Simulation summary

Calculations on Na<sub>2</sub>CaPuCl<sub>8</sub> (sodium calcium plutonium chloride) (P2/m) with r2SCAN+rVV10 yield a sizes of spin moments (with spin-orbit coupling, Pu) of 3.66 μB and a net spin moment (with spin-orbit coupling) of 3.84 μB per formula unit.
With r²SCAN, we obtain for EuScGe2O7 (C2) an effective density of valence states at 300 K of 4.8e+20 per cm³, a distance to the next valence band of its spin of 0.07 eV and a distance to the valence top of the other spin of 0.45 eV.
Calculations on C<sub>10</sub>H<sub>12</sub>Cl<sub>2</sub>CuO<sub>6</sub> (C2/c) with r2SCAN+rVV10 yield a volume of 9.9 Å³/atom.
With r2SCAN+rVV10, we obtain for Cs<sub>3</sub>AuS (cesium gold sulfide) (Pnma) a mean Bader basin volume (Cs) of 40.0 Å³, a mean Bader basin volume (Au) of 47.3 Å³ and a mean Bader basin volume (S) of 42.9 Å³.